With r2SCAN, we obtain for tetragonal V$_4$NbGe$_4$ [I4/m] a mean density of states in a window of roughly ±0.2 eV centred on E$_F$ of 0.724 states/eV per atom.
With HSE06, we obtain for hexagonal MoRu$_5$ [P$\bar{6}$2m] a mean density of states in a window of roughly ±0.2 eV centred on E$_F$ of 0.576 states/eV per atom.
With r2SCAN, we obtain for ScZrRh2 [Fm-3m] a mean density of states in a window of roughly ±0.2 eV centred on E$_F$ of 0.763 states/eV per atom and a ⟨v$_F$⟩ of 4.615 10⁵ m/s.
With HSE06, we obtain for orthorhombic Ti$_2$VSi$_6$ [C222] a mean density of states in a window of roughly ±0.2 eV centred on E$_F$ of 0.254 states/eV per atom.